First-principles data

monoclinic RbGaP (C2/m, monoclinic) by PBEsol → hole effective mass (harmonic mean over directions) 0.409 m_e, G_VRH 20.27 GPa, E_VRH 49.47 GPa, Poisson's ratio ν_H in the Hill approximation 0.221, speed of sound (longitudinal, polycrystalline) 3.688 km/s